Simulation summary

gas-phase dissociative electron attachment e⁻ + HfCp(NMe2)2 → Hf(NMe2)2 + Cp⁻ by PBE0-D3(BJ)//ωB97X-D3(BJ) (remark: not checked against measurements) => thermochemical onset at 0 K 2.51 eV
the gas-phase dissociative ionization e⁻ + In(O2CH)2 → In(O2CH)⁺ + O2CH + 2 e⁻ by ωB97M-V//ωB97X-D3(BJ) (remark: not checked against measurements) => thermochemical onset at 0 K 11.32 eV
gas-phase dissociative ionization e⁻ + RuCpCl → RuCp + Cl⁺ + 2 e⁻ by ωB97M-V//ωB97X-D3(BJ) (remark: not checked against measurements) => thermochemical onset at 0 K 17.83 eV
gas-phase dissociative electron attachment e⁻ + MoCpH(CO)2 → MoCp(CO)2 + H⁻ by r2SCAN-D4//ωB97X-D3(BJ) (remark: not checked against measurements; a ground state's spin is unsure) => thermochemical onset at 0 K 1.99 eV
dissociative ionization of gas-phase GeH₂(NH₂)₂ by electron impact to give GeH(NH₂)₂⁺ + H + 2e⁻ by B2GP-PLYP-D3(BJ)//ωB97X-D3(BJ) (remark: not checked against measurements) => thermochemical onset at 0 K 9.60 eV
Br⁻ + SiHBrI⁺ ion-pair channel of gas-phase SiHBr₂I under electron impact by PBE0-D3(BJ)//ωB97X-D3(BJ) (remark: not checked against measurements) => thermochemical onset at 0 K 8.05 eV
electron-impact dissociative attachment of SnHCl gas forming SnCl and H⁻ by ωB97M-V//ωB97X-D3(BJ) (remark: not checked against measurements) => thermochemical onset at 0 K 1.74 eV
the gas-phase dissociative electron attachment e⁻ + TaO(OH) → Ta(OH)⁻ + O by r2SCAN-D4//ωB97X-D3(BJ) (remark: not checked against measurements) => thermochemical onset at 0 K 7.84 eV
the gas-phase dissociative electron attachment e⁻ + TaCl3(OtBu) → TaCl2(OtBu)⁻ + Cl by ωB97M-V//ωB97X-D3(BJ) (remark: not checked against measurements) => thermochemical onset at 0 K 3.51 eV
electron-impact dissociative attachment of AlH₂Br gas forming AlH₂ and Br⁻ by PBE0-D3(BJ)//ωB97X-D3(BJ) (remark: not checked against measurements) => thermochemical onset at 0 K 1.07 eV
gas-phase dissociative ionization e⁻ + SiF3(hfac) → SiF3⁺ + hfac + 2 e⁻, hfac: hexafluoroacetylacetonato by PBE0-D3(BJ)//ωB97X-D3(BJ) (remark: not checked against measurements) => thermochemical onset at 0 K 13.69 eV
gas-phase dissociative electron attachment e⁻ + SiMe2 → SiMe + CH3⁻ by CCSD(T)//ωB97X-D3(BJ) (remark: not checked against measurements) => thermochemical onset at 0 K 3.08 eV